We ran HSE06 on CuGeAsS (space group Pca2_1) and found that its theoretical min. direct gap is 1.25 eV and its theoretical fundamental gap including spin–orbit effects is 0.99 eV.
When zinc orthogermanate (space group Imma) is calculated with HSE06, the theoretical energy band gap is 3.24 eV. Measurements on Zn2GeO4 (R-3) find a band gap of 4.68 eV.